Simulation summary

Crystal & Space group & System & Method & Remark & Result \\
\hline
Cu_Ru at the Σ5 (310)[001] STGB of CsCl-type RuAl & - & one solute per 0.84 nm² of boundary area & GGA-PBEsol & not checked against measurements & Rice-Wang change in the work of separation per solute atom (negative if embrittling) (solute at its most stable site on either fracture surface) -0.71 eV \\
molybdenite (MoS$_{2}$) & P6$_{3}$/mmc & H$_\text{i}$, 2H polytype, at the measured lattice, charge -1, Cs symmetry, local vibrational mode: the 3rd highest of 3, a bend or wag of H across its bond to S & r²SCAN & - & share of the mode's kinetic energy (on the defect's H) 0.97; share of the mode's kinetic energy (on an S 1.43 Å from the defect's H) 0.02; angle of the motion from the c axis (for the defect's H) 87 degrees \\
F-atom loss on electron ionization of gaseous NbF$_{4}$ (products: NbF$_{3}$⁺ + F + 2 e⁻) & - & - & B2GP-PLYP-D3(BJ)//ωB97X-D3(BJ) & not checked against measurements & thermochemical threshold energy at 0 K 13.99 eV \\
the reaction CH2CHC* → CHCHC* + H* on Ni-terminated δ-Ni2Si(100) (axes b < a < c) & - & - & harmonic transition-state theory on rev-vdW-DF2 & this method missed its lab check on barriers & log10 of the forward rate constant in s⁻¹ (200 °C) 4.4; log10 of the forward rate constant in s⁻¹ (300 °C) 5.9; log10 of the forward rate constant in s⁻¹ (400 °C) 6.9; log10 of the backward rate constant in s⁻¹ (300 °C, per site at unit coverages) 5.8 \\
bixbyite In2O3 & Ia-3 & F on O's site next to N on O's site, charge +1, spin 1/2, about C1 symmetry, nucleus: O with 4 In at 2.17 to 2.22 Å, 2.91 Å from the atom with the most spin & PBEsol on HSE06 geometries & - & isotropic ¹⁷O hyperfine coupling a -5.38 MHz; axial ¹⁷O hyperfine coupling b (A∥ = a + 2b) -9.29 MHz; quadrupole coupling eQVzz/h of ¹⁷O 1.83 MHz; net spin on the atom (in its Voronoi cell) 0.055 electrons \\
gaseous NbO2Br & - & name: bromodioxoniobium & binary-encounter-Bethe (BEB) theory on Hartree-Fock orbitals with an ωB97M-V threshold & not checked against measurements; Hartree-Fock's electronic state may differ from DFT's & total electron-impact ionization cross section at 100 eV 9.96 Å²; total electron-impact ionization cross section at 200 eV 8.17 Å²; total electron-impact ionization cross section at 500 eV 4.93 Å²; total electron-impact ionization cross section at 1000 eV 3.03 Å² \\
free-standing (011) slab of polar orthorhombic (Pca21) HfO$_{2}$ with 8 cation layers & - & polar axis ∥ c, double-sided H$_{2}$O adsorption at 1 per 37 Å² per face & one-shot HSE06 on r²SCAN+rVV10 orbitals and geometries & not checked against measurements; sensitive to the arrangement of H; the k-mesh can miss a band edge & ionisation energy (polarization's positive face) 5.76 eV; ionisation energy (polarization's negative face) 8.15 eV; electron affinity (polarization's positive face) 1.39 eV; electron affinity (polarization's negative face) 3.79 eV; calculated band gap (counting any surface states) 4.37 eV \\
bare α-Al2O3(0001) & - & C atom (bonded to H and 2 C; one of 3 alike) of intact adsorbed pyridine, coverage 0.73 per nm² & r²SCAN on r²SCAN+rVV10 geometries & - & Bader charge of C (ground state) 0.04 e; range of the initial-state C 1s shifts over the like atoms (highest less lowest) 0.36 eV \\
wurtzite BeO & P63mc & interstitial Mg & r²SCAN & this charge state isn't settled & distance from the Mg atom to its nearest neighbour, O (charge -4) 1.85 Å \\
amorphous In-Ga-Zn-O (In:Ga:Zn = 2:2:1) & - & In atom (bonded to 5 O at 2.05 to 2.24 Å), quenched structure 2, no defects & r²SCAN with semicore states & such values missed their lab check, which had only other elements; a learned potential made the glass; the sign means little, as η is near 1 & quadrupole coupling C_Q of ¹¹⁵In 174 MHz \\
LuRu3B2 & P6/mmm & r2SCAN structure & GGA-PBEsol & - & ballistic conductance per area (across the (0001) plane) 0.767 ×10¹⁵ S/m²; ballistic conductance per area (across the (10-10) plane) 0.571 ×10¹⁵ S/m²; ballistic conductance per area (across the (11-20) plane) 0.569 ×10¹⁵ S/m²; ballistic conductance per area (across the (10-11) plane) 0.734 ×10¹⁵ S/m² \\
single gas-phase pair of neutral Ne and Re atoms & - & lowest electronic state found, unrestricted calculation & scalar-relativistic PBE0 & unlike r2SCAN's & net number of unpaired spins (1.2 Å apart) 1; net number of unpaired spins (1.6 Å apart) 5 \\
single gas-phase pair of neutral Nb and Au atoms & - & vs. E$_{cm}$, classical scattering on the repulsive part of V(r), lowest state found & scalar-relativistic CCSD(T) & not checked against measurements & momentum-transfer cross section (at 100 eV) 5.16 Å²; momentum-transfer cross section (at 300 eV) 3.41 Å² \\
bare Cu(111) surface & - & N atom (bonded to 2 H and N, and to Cu of the surface) of intact adsorbed Me2NNH2, adsorbed at an areal density of 1.14/nm² & r²SCAN ΔSCF on r²SCAN+rVV10 geometries & its lab check passed, but had no case like this & core-level N 1s binding energy (from the Fermi level, calibrated to one measured line) 400.78 eV \\
S vacancy near the a-Al$_{2}$O$_{3}$/monolayer-MoS$_{2}$ interface & - & 1.5 Å into the monolayer MoS2 from interface 1, total charge 0, reaction: the S vacancy + H2 → 2 H on its cations & r²SCAN+rVV10 & one path at one site in one model; not checked against measurements & energy of the initial state relative to the neutral site alone and H2 in the gas 0.01 eV; energy of the final state relative to the neutral site alone and H2 in the gas -0.25 eV \\
diamond-cubic Ge & Fd-3m & Na$_\text{i}$, chemical potentials referenced to the elemental phases & rev-vdW-DF2 with HSE06 band edges & an unsure finite-size correction; a lower state may be missing; not checked against measurements & formation energy with Fermi level in mid gap 1.18 eV; most stable charge with Fermi level in mid gap 1 e \\